Fe4PtNi, (110) film, about 8 Å thick (on the ordered crystal's own axes), with Ru for the outermost Fe by PBEsol → magnetic moment 0.9 μB/atom
La3IrPt (space group C2/m) by r2SCAN+SOC (remark: doubtful: it includes the strain energy of another functional's geometry) → formation energy -0.9 eV/atom
La₄GeAs₂ (space group I-42d), bismuth at the germanium position (Bi_Ge), 1 out of 4 by HISS → density of states within about 0.4 eV of the Fermi level 0.670 states/eV per atom
NbNi₃(0001) surface (space group P6₃/mmc), film thickness 8.5 Å by HSE03 (remark: doubtful: it includes the strain energy of another functional's geometry) → surface energy 2.3 J/m2
V₅CrPd₂ (space group P-4m2) by r2SCAN (remark: doubtful) → magnetic moment 0.0 μB/atom
Tl₂ZrSe₃ (space group P2₁/m), neutral interstitial argon atom (Arᵢ), calculated in a cell of 24 atoms by HSE06 → calculated widest gap near the Fermi level 1.147 eV, calculated gap between filled and empty levels 1.147 eV
Ti₂NbAl₉ (space group I4/mmm), neutral titanium-site vacancy (V_Ti), calculated in a cell of 48 atoms by r2SCAN → density of states within about 0.4 eV of the Fermi level 0.330 states/eV per atom
Y₆GaAs₂Se₃ (space group C2/m) by v2-sregTM → density of states within about 0.4 eV of the Fermi level 0.300 states/eV per atom
SrRhNiSb₂(100) surface (space group P4/nmm), film thickness 8.9 Å by MACE-MPA-0 (machine-learned potential) → surface energy 0.7 J/m2
CaLaNiCu(110) surface (space group Amm2), film thickness 8.5 Å by LDA → density of states within about 0.2 eV of the Fermi level 0.755 states/eV per atom
SrYAgSSe₂ (space group Cmcm) by r2SCAN → elastic Debye temperature 262.6 K
Ba₂Bi (space group I4/mmm), neutral barium-site vacancy (V_Ba) (8-fold site), in the bismuth-rich limit, using a cell of 30 atoms by rev-vdW-DF2 (remark: doubtful: it includes the strain energy of another functional's geometry) → formation energy -0.8 eV